Simulation summary

## Ba<sub>3</sub>Mo/a-HfO<sub>2</sub> interface
r2SCAN with HSE06 band edges results
remark: a learned potential made the glass; doubtful
Schottky barrier height for holes: 4.699 eV